DFT results

amorphous oxide of In and Ga in the atomic ratio 1:5, Ga atom (bonded to 4 O at 1.83 to 1.90 Å), defect-free, quenched sample 6 | LAK on r2SCAN geometries (remark: such values missed their lab check; a learned potential made the glass) | quadrupole coupling C_Q of ⁷¹Ga 14.9 MHz
amorphous 1:4:1 indium-gallium-zinc oxide, Ga atom (bonded to 5 O; to 4 O without the defect; 2.92 Å from the defect) at an O vacancy (charge +2; the missing O was bonded to 3 Ga; nearest metals Ga at 2.4 Å, Ga at 2.7 Å, Ga at 2.9 Å, Ga at 3.3 Å and Ga at 3.5 Å) | r2SCAN (remark: such values missed their lab check; a learned potential made the glass) | quadrupole coupling C_Q of ⁷¹Ga -32.2 MHz | field-gradient asymmetry η 0.46
amorphous oxide of In and Ga in the atomic ratio 1:1, Ga atom (bonded to 5 O at 1.82 to 2.10 Å), defect-free, quenched sample 6 | LAK on r2SCAN geometries (remark: such values missed their lab check; a learned potential made the glass) | quadrupole coupling C_Q of ⁷¹Ga -16.7 MHz
amorphous 3:2:1 indium-gallium-zinc oxide, Ga atom (bonded to 4 O and 1 H; to 4 O without the defect; 1.92 Å from the defect) at interstitial H (charge -1; as H on metal; nearest metals Ga at 1.7 Å, Ga at 1.9 Å, Ga at 2.8 Å, Ga at 2.9 Å and In at 3.3 Å) | HSE06 on r2SCAN geometries (remark: such values missed their lab check; a learned potential made the glass; usually not the lowest form at this charge) | quadrupole coupling C_Q of ⁷¹Ga 16.5 MHz
amorphous Ga2O3, Ga atom (neighbours O at 1.83, 1.86 and 1.87 Å; H at 1.55 Å; nearest metal Ga at 3.04 Å; 1.55 Å from the defect) at an O vacancy with one H 2.9 Å away (charge -1; as H on metal; the missing O was bonded to 3 Ga; the metals nearest to the vacant site are Ga at 1.3 Å, Ga at 1.6 Å, Ga at 2.6 Å, Ga at 3.5 Å and Ga at 3.5 Å) | r2SCAN (remark: such values missed their lab check; a learned potential made the glass; metals trap two of the electrons) | quadrupole coupling C_Q of ⁷¹Ga 15.1 MHz | field-gradient asymmetry η 0.88
amorphous 2:3:1 indium-gallium-zinc oxide, Ga atom (bonded to 4 O at 1.82 to 1.85 Å), defect-free, quenched sample 5 | r2SCAN with semicore states (remark: such values missed their lab check; a learned potential made the glass) | quadrupole coupling C_Q of ⁷¹Ga 12.0 MHz
amorphous oxide of Ga and Zn in the atomic ratio 2:1, Ga atom (bonded to 4 O; 2.96 Å from the defect) at interstitial H (charge -1; as H on metal; nearest metals Zn at 1.6 Å, Zn at 1.7 Å, Zn at 2.8 Å, Ga at 3.0 Å and Zn at 3.1 Å) | LAK on r2SCAN geometries (remark: such values missed their lab check; a learned potential made the glass; usually not the lowest form at this charge) | quadrupole coupling C_Q of ⁷¹Ga 13.0 MHz
amorphous 1:2:1 indium-gallium-zinc oxide, Ga atom (neighbours O at 1.89, 1.90, 1.92, 1.93 and 1.94 Å; nearest metal Ga at 3.03 Å; 2.58 Å from the defect) at interstitial H (charge +1; as a hydroxyl; nearest metals Ga at 2.3 Å, Ga at 2.6 Å, In at 2.7 Å, Ga at 2.8 Å and In at 3.0 Å) | LAK on r2SCAN geometries (remark: such values missed their lab check; a learned potential made the glass) | quadrupole coupling C_Q of ⁷¹Ga 16.8 MHz | field-gradient asymmetry η 0.06